Q: What does rev-vdW-DF2//r²SCAN+rVV10 give for the ligand transfer F* + AlCl(CH3)2 → CH3* + AlFCl(CH3), which hands CH3 to a top Zr atom (originally bonded to 6 F) on β-ZrF4(100) (1.54 nm² cell) (remark: not checked against measurements)?
A: The E_ads of the reactant prior to reaction (more negative = stronger binding) is -1.46 eV, the reaction energy ΔE = E(separated products) − E(separated reactants) is 0.46 eV, the reaction energy from the separated reactants to the adsorbed products, before desorption is -1.11 eV and the ΔE_des of the gaseous product is 1.57 eV.

Q: What does rev-vdW-DF2//r²SCAN+rVV10 give for the reaction O-H* + AlMe2Cl → O-AlMeCl* + CH4 (first ligand exchange) on hydroxylated m-HfO₂(001) with 7.6 bridging OH groups per nm² (1.06 nm² surface cell) (remark: not checked against measurements)?
A: The adsorption energy before reaction, E(adsorbed) − E(separated) is -1.92 eV, the net reaction energy including product desorption, from separated reactants to separated products is -3.56 eV, the reaction energy from separated reactants to adsorbed products, before desorption is -3.77 eV and the energy of desorption of the gaseous product is 0.20 eV.

Q: What does r²SCAN+rVV10 give for the reaction AsH3(g) → AsH2* + H* (dissociative adsorption) at the two atoms of one dimer (bare Ge and bare Ge) on Ge(001)-(2×1):Cl surface, apart from the reacting sites (2.56 nm² surface cell) (remark: not checked against measurements)?
A: The adsorption energy before reaction, E(adsorbed) − E(separated) is -1.27 eV and the reaction energy relative to the separated reactants is -1.96 eV.

Task: estimate the rev-vdW-DF2//r²SCAN+rVV10 result for the reaction O-SiMe3* + Hf(NEtMe)4 → O-Hf(NEtMe)3* + SiMe3(NEtMe) (inhibitor's displacement; following O-H* + SiMe3(NMe2) → O-SiMe3* + HNMe2; the grafted Si is bonded to one O of the surface) on hydroxylated α-cristobalite SiO₂(101) with 4.9 single silanols per nm² (1.63 nm² surface cell) (remark: not checked against measurements).
Answer: adsorption energy before reaction, E(adsorbed) − E(separated) -0.99 eV and reaction energy for the lowest-energy site found, between separated reactants and separated products -0.92 eV

Task: estimate the HSE06-D3(BJ)//r²SCAN+rVV10 with a ωB97M-V cluster correction result for the etch step (*Si)3CH + HCl(g) → (*Si)2CH2 + *SiCl (HCl breaking the C-Si back bond) on 4H-SiC(000-1), with one H on each top C atom (0.98 nm² cell) (remark: not checked against measurements; on the hexagonally stacked one of this polytype's two terraces).
Answer: E_ads = E(surface + reactant) − E(surface) − E(reactant) -0.18 eV

Task: estimate the r²SCAN+rVV10 result for the reaction SiMe3(NMe2) → SiMe3* + NMe2* (dissociative adsorption) on W(110) surface, no adsorbates or surface termination groups (1.13 nm² surface cell) (remark: not checked against measurements).
Answer: adsorption energy before reaction, E(adsorbed) − E(separated) -1.38 eV and reaction energy relative to the separated reactants -2.57 eV

Q: What does ωB97M-V//r²SCAN+rVV10 give for the reaction Ga(C2H5)3(g) → Ga(C2H5)2* + C2H5* (dissociative adsorption; Ga(C2H5)2 goes to the P atom and C2H5 to the In atom) at the two atoms of one dimer (bare In and bare P) on clean InP(001)-2×4 with mixed dimers (2.77 nm² cell) (remark: not checked against measurements)?
A: The adsorption energy before reaction, E(adsorbed) − E(separated) is -1.12 eV and the reaction energy relative to the separated reactants is -1.42 eV.

Task: estimate the HSE06-D3(BJ)//r²SCAN+rVV10 result for the etch step (*Si)2(*SiCl)SnCl + HCl(g) → (*Si)(*SiCl)SnCl2 + *SiH (HCl breaking the Sn-Si back bond; Sn in place of the reacting Si atom) on Cl/Si(100)-(2×1) with Cl-Si-Si-Cl dimers (1.18 nm² surface cell) (remark: not checked against measurements).
Answer: E_ads = E(surface + reactant) − E(surface) − E(reactant) -0.20 eV and reaction energy from separated reactants to product 0.31 eV

Task: estimate the r²SCAN+rVV10 result for the reaction O-H* + WCl5 → O-WCl4* + HCl (first ligand exchange) on hydroxylated α-Al₂O₃(0001) surface (15.3 bridging OH nm⁻²) (1.37 nm² surface cell) (remark: not checked against measurements).
Answer: adsorption energy before reaction, E(adsorbed) − E(separated) -1.50 eV and net reaction energy including product desorption, from separated reactants to separated products -1.22 eV

Task: estimate the ωB97M-V//r²SCAN+rVV10 result for the ligand transfer F* + BCl3 → Cl* + BFCl2, which hands Cl to a top Ga atom (originally bonded to 5 F) on GaF3(01-12) at its fivefold site (2.01 nm² cell) (remark: not checked against measurements).
Answer: E_ads of the reactant prior to reaction (more negative = stronger binding) -1.13 eV and reaction energy from the separated reactants to the adsorbed products, before desorption -1.07 eV

Task: estimate the r²SCAN+rVV10 result for the reaction SiH2Cl2(g) → SiHCl2* + H* (dissociative adsorption; SiHCl2 goes to the Si atom and H to the Ga atom) at the two atoms of one dimer (bare Si and bare Ga) on clean (001) surface of silicon with 2×1 periodicity (2.36 nm² surface cell) (remark: not checked against measurements).
Answer: adsorption energy before reaction, E(adsorbed) − E(separated) -0.52 eV and reaction energy relative to the separated reactants -1.49 eV

Q: What does HSE06-D3(BJ)//r²SCAN+rVV10 give for the etch step (*Si)GeF3 + HF(g) → *SiH + GeF4(g) (HF breaking the last Ge-Si back bond; once the site has reacted with 2 HF) on Si₀.₅Ge₀.₅(100) (2×1) reconstruction with one H on each atom of the dimers (initial Ge site coordination: 3 F at 1.72/1.74/1.74 Å + 1 Si at 2.39 Å, A_cell = 1.22 nm²) (remark: not checked against measurements; one random arrangement of the alloy)?
A: The E_ads of the reactant prior to reaction (more negative = stronger binding) is -0.34 eV, the reaction energy ΔE = E(separated products) − E(separated reactants) is 0.39 eV, the reaction energy from the separated reactants to the adsorbed products, before desorption is 0.04 eV and the ΔE_des of the gaseous product is 0.35 eV.